DFT results

Compound & Symmetry & System & Method & Remark & Result \\
\hline
ordered Si0.5Ge0.5 & I-4m2 & -1.6% equibiaxial strain in (001) & PBEsol & - & total energy per atom referenced to zero strain 5.447 meV per atom; average in-plane stress (tensile positive) -2.542 GPa \\
Ba2LaTaO6 & C2/m & +1% equibiaxial strain in (001) & PET-MAD-S 1.6 (machine-learned potential) & - & total energy per atom referenced to zero strain 1.666 meV per atom; average in-plane stress (tensile positive) 1.664 GPa \\
L11 PtCu & R-3m & +2% biaxial (0001) strain at constant perpendicular cell length & PET-MAD-S 1.6 (machine-learned potential) & - & total energy per atom referenced to zero strain 15.33 meV per atom; average in-plane stress (tensile positive) 8.531 GPa \\
ZnIn5 & R32 & -0.5% biaxial strain in the (0001) plane & PBEsol & doubtful & total energy per atom referenced to zero strain 0.308 meV per atom \\
ScNbGe2 & Pmn21 & -0.75% equibiaxial strain in (100) & MACE-MPA-0 (machine-learned potential) & - & total energy per atom referenced to zero strain 1.316 meV per atom; average in-plane stress (tensile positive) -1.598 GPa \\
In8Te4Se3S & - & sheet, +0.75% biaxial strain in its plane & PET-MAD-S 1.6 (machine-learned potential) & - & total energy per atom referenced to zero strain 0.799 meV per atom; average in-plane stress (tensile positive) 0.451 N/m \\
ZnSiO3 & R32 & +3.6% uniaxial strain along [0001] & LDA & - & total energy per atom referenced to zero strain 13.77 meV per atom; uniaxial stress (tension positive) 14.10 GPa \\
tetragonal rutile tin(IV) oxide & - & uniaxial [100] strain of +1.5% & PBEsol & - & total energy per atom referenced to zero strain 0.910 meV per atom; uniaxial stress (tension positive) 1.710 GPa \\